Calculations on a neutral Zn-on-Cd antisite in a sheet of CdZn2Se3 (36-atom cell) with HSEsol yield a conduction band minimum below the vacuum level of 3.6 eV.

Calculations on the (10-10) surface of Al5Si in P-62m (8.4 Å film) with HSE12s yield a calculated energy gap of 0.0 eV.